CaSc2ZrO6 [R-3]; r2SCAN+rVV10; cell volume per atom: 13.9 Å^3/atom
TiNbAu [No. 129]; r2SCAN; cell volume per atom: 17.2 Å^3/atom